Computed values

| crystal | space group | system | theory | ionization potential (IP) [eV] |
|---|---|---|---|---|
| Bi2 Sr3 | P3̄m1 | (112̄0) surface plane, film thickness 5.6 Å | r2SCAN | 3.4 |